DFT results

RbAgSe in P63/mmc was studied in r2SCAN, where its electronic permittivity by r2SCAN equals 6.44. Within r2SCAN, Ba2Ca2As2O in I4/mmm is found to have an electronic permittivity by r2SCAN of 7.44. BiTeF in P63mc was studied in r2SCAN, where its electronic permittivity by r2SCAN equals 8.35. Within r2SCAN, RbK2As7 in P-1 is found to have an electronic permittivity by r2SCAN of 5.21. Within r2SCAN, KTl3Cl4 in Im-3m is found to have an electronic permittivity by r2SCAN of 4.49. TiBAsO6 in P1 was studied in r2SCAN, where its electronic permittivity by r2SCAN equals 3.22. Within r2SCAN, Bi2SeS2 in P-3m1 is found to have an electronic permittivity by r2SCAN of 11.33. Li2SiS3 in Cmc21 was studied in r2SCAN, where its electronic permittivity by r2SCAN equals 4.09.